Computed values

| Compound | Symmetry | Case | Functional | Remark | Theoretical energy band gap [eV] | expt. |
|---|---|---|---|---|---|---|
| CdNa2Ge2S6 | Cc, No. 9 | - | HSE06+D3 | - | 3.5 | - |
| tetragonal KHF2 | - | - | DFT-HSE06 | - | 9.2 | - |
| TlAgTe2 | I-4m2 | on the r2SCAN+rVV10 structure | HSE06 with spin-orbit coupling | - | 0.0 | TlAgTe2 (phase not stated): band gap 0.6 eV |
| cubic perovskite CoKF3 | - | geometry optimized at the r²SCAN+U level | G₀W₀@r2SCAN | by VASP | 5.8 | - |